Computed values

## hydroxylated monoclinic HfO2(-111), with 2.3 terminal OH and 2.3 bridging OH per nm², F atom (bonded to Hf of the surface) of reacted SF4 (split into F3S (on O) and F (on Hf)), coverage 0.76 per nm²
r2SCAN+rVV10 results
remark: other products may be lower
r(F_ads–Hf_surf): 1.97 angstrom
vertical position with respect to the top non-H surface atom prior to adsorption: 0.4 angstrom

## OH-terminated α-cristobalite SiO₂(101) with 4.9 single Si-OH groups per nm², band of the C-C stretch of CH bonded to two C and Hf (the higher in wavenumber of 2 such; 2 modes per cell) at the reacting site after the step O-Hf(C5H5)(NMe2)(OH)* + H2O → O-Hf(C5H5)(OH)2* + HNMe2 (earlier: HfCp(NMe2)3 binds at O-H and loses NMe2 as HNMe2, then H2O replaces the grafted group's NMe2 with OH, releasing HNMe2), 1.6 nm² cell
rev-vdW-DF2 results
remark: not checked against measurements; the product may have lower forms
out-of-plane IR intensity per cell: 0.0 km/mol